1. dicobalt hexacarbonyl tert-butylacetylene adsorbed on Si(100)-(2×1), with one F on each dimer atom, 0.42 intact molecules per nm²: r2SCAN+rVV10 shortest nonbonded distance from adsorbate O to surface Si 3.12 Å, largest change in Co-C bond length on adsorption -0.026 Å, largest change in C-O bond length on adsorption 0.010 Å